* SiH₃(NiPr₂) on unpassivated, bare Ti(0001), undissociated, 0.84 molecules/nm²: r2SCAN+rVV10 (remark: the slab's magnetism is unchecked; the slab's magnetism is probably much exaggerated; at best metastable, as a reacted form is lower in r2SCAN+rVV10) change in work function on adsorption (ΔΦ) -0.11 eV, adsorbate magnetic moment, Hirshfeld spin analysis, magnitude 0.47 Bohr magnetons
* TiBr₄ on Al-terminated Al₃Ti(110) with a preadsorbed C₂H₅ density of 5.7 × 10¹⁴ cm⁻², supercell area of 1.4 nm²: rev-vdW-DF2 ΔΦ_ads 0.35 eV, wavenumber of the stiffest harmonic adsorbate mode 379 1/cm
* CO adsorbate on gamma-TiAl(110) (Al termination) precovered with N at 13.9 nm⁻², supercell area of 1.37 nm²: rev-vdW-DF2 (remark: the surface itself rearranges; the layer rearranges into a higher form than its reference, and a lower one may exist; the layer has a lower arrangement that the search missed; may include a further rebuilding of the surface) ΔΦ_ads 0.01 eV, wavenumber of the stiffest harmonic adsorbate mode 820 1/cm
* adsorbed WO(C₂H₄)Cl₃ on W(110): rev-vdW-DF2 (remark: some starts fell apart, so it may be short-lived) adsorption-induced work function shift Δφ for a surface area of 1.14 nm² per adsorbate 0.08 eV
* Al(N(CH3)2)(iPr-amd) adsorbed on Al-terminated NiAl(100), iPr-amd: N,N'-diisopropylacetamidinate: rev-vdW-DF2 adsorption-induced work function shift Δφ for a surface area of 1.49 nm² per adsorbate -0.69 eV, wavenumber of the stiffest harmonic adsorbate mode 3037 1/cm